DFT results

Task: estimate the DFT-HSE06 result for V$_{\mathrm{Rh}}^{×}$ (13-fold site) in YSc$_2$Rh$_3$ in P4/mmm, #123 (cell size N$_{atoms}$ = 24).
Answer: density of states within about 0.4 eV of the Fermi level 0.367 states/eV per atom

Task: estimate the DFT-HSE06 result for BeZn$_2$SeTe$_2$ in P3m1, #156.
Answer: lattice constant a 4.122 Å, lattice constant c 10.10 Å, density 5.294 g/cm³, mean distance to the nearest neighbour 2.439 Å and shortest distance between two atoms 2.218 Å

Q: What does r²SCAN+D3(BJ) give for the (100) surface of YAu$_2$Al$_2$ in I4/mmm, #139 (t$_{film}$ = 6.1 Å)?
A: The surface energy is 1.7 J/m2.

Q: What does DFT-HSE06 give for a neutral Zr-on-Ti antisite in Zr2TiAl3 in P63/mmc (36-atom cell)?
A: The density of states within about 0.4 eV of the Fermi level is 0.641 states/eV per atom.

Q: What does SOGGA give for Sn$_{\mathrm{Mg}}$ in MgScCu$_2$ in Fm$\bar{3}$m, #225 (sublattice concentration 1/8)?
A: The substitution energy is -1.2 eV.

Task: estimate the DFT-PBEsol result for the (0001) surface of Au$_6$GeBi$_2$ in P$\bar{3}$m1, #164 (t$_{film}$ = 5.8 Å).
Answer: calculated band gap 0.0 eV

Task: estimate the AM05+U result for Cl$_{\mathrm{O}}$ (site 1 of 5) in ScAlTiO$_5$ in Cmc2$_1$, #36 (sublattice concentration 1/30).
Answer: net spin moment of the cell 0.999 μB and largest spin moment on one atom 0.906 μB

Q: What does MS-B86bl give for Zr3Co4Ge2Si2 in Immm?
A: The density of states within about 0.4 eV of the Fermi level is 0.629 states/eV per atom.

Task: estimate the DFT-PBEsol result for a neutral O vacancy in Ba2LaRuO6 in R-3 (30-atom cell, from the pure elements) (remark: not the ground state).
Answer: defect formation energy 3.8 eV

Task: estimate the DFT-PBEsol result for the (001) surface of YbPtGe in Pnma, #62 (t$_{film}$ = 14.9 Å) (remark: doubtful).
Answer: density of states within about 0.2 eV of the Fermi level 2.061 states/eV per atom

Task: estimate the DFT-HSE06 result for O substituting for N in Zr4BN2 in Cmcm (1 in 12).
Answer: density of states within about 0.4 eV of the Fermi level 0.273 states/eV per atom

Task: estimate the DFT-PBEsol result for Bi$_{\mathrm{Sb}}$ in Ga$_4$P$_3$Sb in Amm2, #38 (sublattice concentration 1/4).
Answer: substitution energy 0.7 eV